Simulation summary

Q: What does PBE0-D3(BJ)/SMD//B3LYP-D4 give for HF2⁻ attack on a Si(OH)F2-OSiH3 cluster representing SiO2 with Si–O bond rupture in aqueous medium (6 additional explicit water molecules, 1 M etchant, associative mechanism) (remark: this method missed its lab check)?
A: The Gibbs free energy barrier at 25 °C (largest rise from the reactants or any preceding minimum) is 37.0 kJ mol⁻¹.

Q: What does ωB97M-V/SMD//B3LYP-D4 give for In-As bond breaking by HF(aq) in InAs modeled as an In(OH)2(H2O)-AsH2 cluster (1 M etchant, 4 extra explicit solvent waters, competing path to the lowest found, bond from metal to incoming group forms first) (remark: this method missed its lab check; the metal has fewer neighbors than in many solids, so may react far more easily than its film; the metal may hold too few waters; ωB97M-V's barriers on metals are below measured ones)?
A: The Gibbs free energy barrier at 25 °C (largest rise from the reactants or any preceding minimum) is 100.5 kJ mol⁻¹.

Q: What does ωB97M-V/C-PCM//B3LYP-D4 give for Si-O bond breaking by H2O in the water-solvated Si(OH)3-OSi(OSiH3)3 cluster model of SiO2 (+3 explicit H2O, pure H2O, associative) (remark: this method missed its lab check)?
A: The Gibbs free energy barrier at 25 °C (largest rise from the reactants or any preceding minimum) is 85.4 kJ mol⁻¹ and the log10(k_Eyring/s⁻¹) per bond at 25 °C in pure water is -2.2.

Q: What does ωB97M-V/C-PCM//B3LYP-D4 give for the aqueous oxidation of the Ge-Ge bond of Ge(GeH3)3-GeH3 (a cluster model of germanium) by H2O2 with F⁻ (3 further explicit waters, etchant at 1 mol/L, its parts already together, one-step oxidation) (remark: this method missed its lab check; ωB97M-V's barriers for Ge and SiGe are far above those from measured etch rates)?
A: The Gibbs free energy barrier at 25 °C (largest rise from the reactants or any preceding minimum) is 155.7 kJ mol⁻¹ and the log10 of the Eyring rate constant per bond (s⁻¹) at 25 °C and 1 M preassociated etchant is -14.5.

Task: estimate the r²SCAN-D4/SMD//B3LYP-D4 result for Si-C bond cleavage of the SiF3-CH2NH2 cluster by molecular HF in aqueous solution (pristine or plasma-exposed low-k film model) (3 additional explicit water molecules, 1 M etchant, associative mechanism) (remark: this method missed its lab check).
Answer: Gibbs free energy barrier at 25 °C (largest rise from the reactants or any preceding minimum, including off-path minima) 106.6 kJ mol⁻¹ and base-10 logarithm of the per-bond Eyring rate in s⁻¹ at 25 °C and an etchant concentration of 1 mol L⁻¹ -5.9

Q: What does r²SCAN-D4/SMD//B3LYP-D4 give for HF2⁻ attack on a Si(OH)3-Ge(GeH3)3 cluster representing SiGe with Si–Ge bond rupture in aqueous medium (3 additional explicit water molecules, 1 M etchant, associative mechanism) (remark: this method missed its lab check; ωB97M-V's barriers for Ge and SiGe are far above those from measured etch rates)?
A: The Gibbs free energy barrier at 25 °C (largest rise from the reactants or any preceding minimum) is 55.2 kJ mol⁻¹ and the base-10 logarithm of the per-bond Eyring rate in s⁻¹ at 25 °C and an etchant concentration of 1 mol L⁻¹ is 3.1.

Q: What does ωB97M-V/C-PCM//B3LYP-D4 give for In-P bond breaking by HF(aq) in InP modeled as an In(OH)2(H2O)-PH2 cluster (pathway with the entering group first bound to the metal, at 1 M etchant with 6 more explicit waters) (remark: this method missed its lab check; the metal has fewer neighbors than in many solids, so may react far more easily than its film; the metal may hold too few waters; ωB97M-V's barriers on metals are below measured ones)?
A: The Gibbs free energy barrier at 25 °C (largest rise from the reactants or any preceding minimum, including off-path minima) is 100.7 kJ mol⁻¹ and the base-10 logarithm of the per-bond Eyring rate in s⁻¹ at 25 °C and an etchant concentration of 1 mol L⁻¹ is -4.9.

Task: estimate the LC-ωPBE-D3(BJ)/SMD//B3LYP-D4 result for Si-Ge bond breaking by H2O in the water-solvated SiH2(GeH3)-GeH3 cluster model of SiGe (2 additional explicit water molecules, pure water, direct pathway without an adduct) (remark: this method missed its lab check; rough, as its top isn't a saddle; ωB97M-V's barriers for Ge and SiGe are far above those from measured etch rates).
Answer: Gibbs free energy barrier at 25 °C (largest rise from the reactants or any preceding minimum) 147.0 kJ mol⁻¹ and log10(k_Eyring/s⁻¹) per bond at 25 °C in pure water -13.0

Task: estimate the PBE0-D3(BJ)/SMD//B3LYP-D4 result for B–N bond rupture of B(NH2)(OH)–NHB(NH2)2, a boron nitride cluster model, by water-solvated H3PO4 (3 additional explicit water molecules, 1 M etchant, associative mechanism) (remark: this method missed its lab check; probably overstates the barrier, as another protonated group would leave first).
Answer: Gibbs free energy barrier at 25 °C (largest rise from the reactants or any preceding minimum) 46.1 kJ mol⁻¹ and base-10 logarithm of the per-bond Eyring rate in s⁻¹ at 25 °C and an etchant concentration of 1 mol L⁻¹ 4.7

Q: What does ωB97M-V/SMD//B3LYP-D4 give for the aqueous cleavage of the Si-N bond of SiH(OH)2-NHSiH3 (a cluster model of silicon nitride) by F⁻ with NH4⁺ (3 further explicit waters, etchant at 1 mol/L, its parts already together, associative path) (remark: this method missed its lab check; ωB97M-V's Si-N barriers are far below those from measured etch rates)?
A: The Gibbs free energy barrier at 25 °C (largest rise from the reactants or any preceding minimum) is 57.8 kJ mol⁻¹ and the log10 of the Eyring rate constant per bond (s⁻¹) at 25 °C and 1 M preassociated etchant is 2.7.

Task: estimate the r²SCAN-D4/SMD//B3LYP-D4 result for OH⁻ attack on an In(OH)2(H2O)-PH2 cluster representing InP with In–P bond rupture in aqueous medium (1 further explicit water, etchant at 1 mol/L, an alternative to the lowest path found, hydrolysis) (remark: this method missed its lab check; the vibrations don't confirm a saddle; the metal has fewer neighbors than in many solids, so may react far more easily than its film; the metal may hold too few waters; with so few waters the barrier may be far off; ωB97M-V's barriers on metals are below measured ones).
Answer: Gibbs free energy barrier at 25 °C (largest rise from the reactants or any preceding minimum) 108.0 kJ mol⁻¹

Q: What does LC-ωPBE-D3(BJ)/SMD//B3LYP-D4 give for HF2⁻ attack on a TaO(OH)2-OTaO(OH)2 cluster representing Ta2O5 with Ta–O bond rupture in aqueous medium (1 M etchant, no further explicit water, pathway beginning with the metal binding the incoming group) (remark: this method missed its lab check; rough, as its top isn't a saddle; the metal has fewer neighbors than in many solids, so may react far more easily than its film; the metal may hold too few waters; with so few waters the barrier may be far off; ωB97M-V's barriers on metals are below measured ones; forms with a further bridge, which can be much lower, were left out)?
A: The Gibbs free energy barrier at 25 °C (largest rise from the reactants or any preceding minimum) is 48.8 kJ mol⁻¹ and the base-10 logarithm of the per-bond Eyring rate in s⁻¹ at 25 °C and an etchant concentration of 1 mol L⁻¹ is 4.2.

Task: estimate the LC-ωPBE-D3(BJ)/SMD//B3LYP-D4 result for the aqueous cleavage of the Ti-N bond of Ti(OOH)(OH)2-NHTi(OH)3 (a cluster model of titanium nitride in peroxide) by OH⁻ (with 3 extra water molecules treated explicitly, 1 mol L⁻¹ etchant, via hydrolysis) (remark: this method missed its lab check; the metal has fewer neighbors than in many solids, so may react far more easily than its film; the metal may hold too few waters; ωB97M-V's barriers on metals are below measured ones; forms with a further bridge, which can be much lower, were left out).
Answer: Gibbs free energy barrier at 25 °C (largest rise from the reactants or any preceding minimum) 25.6 kJ mol⁻¹ and base-10 logarithm of the per-bond Eyring rate in s⁻¹ at 25 °C and an etchant concentration of 1 mol L⁻¹ 8.3

Task: estimate the LC-ωPBE-D3(BJ)/SMD//B3LYP-D4 result for the cleavage of the Si-N bond in SiF3-NHSi(NH2)3 (a Si3N4 model cluster) by aqueous F⁻ (3 additional explicit water molecules, 1 M etchant, associative mechanism) (remark: this method missed its lab check; ωB97M-V's Si-N barriers are far below those from measured etch rates).
Answer: Gibbs free energy barrier at 25 °C (largest rise from the reactants or any preceding minimum) 46.6 kJ mol⁻¹ and base-10 logarithm of the per-bond Eyring rate in s⁻¹ at 25 °C and an etchant concentration of 1 mol L⁻¹ 4.6

Task: estimate the ωB97M-V/C-PCM//B3LYP-D4 result for the aqueous hydrolysis of the silicon model compound SiH2(SiH3)-SiH3 at the Si-Si bond (4 additional explicit water molecules, pure water, direct pathway without an adduct) (remark: this method missed its lab check).
Answer: Gibbs free energy barrier at 25 °C (largest rise from the reactants or any preceding minimum) 142.5 kJ mol⁻¹ and log10(k_Eyring/s⁻¹) per bond at 25 °C in pure water -12.2

Q: What does r²SCAN-D4/SMD//B3LYP-D4 give for the aqueous cleavage of the Si-Si bond of Si(OH)3-SiH2CH3 (a cluster model of carbon-doped silicon) by water (+3 explicit H2O, pure H2O, associative) (remark: this method missed its lab check)?
A: The Gibbs free energy barrier at 25 °C (largest rise from the reactants or any preceding minimum) is 115.6 kJ mol⁻¹ and the log10(k_Eyring/s⁻¹) per bond at 25 °C in pure water is -7.5.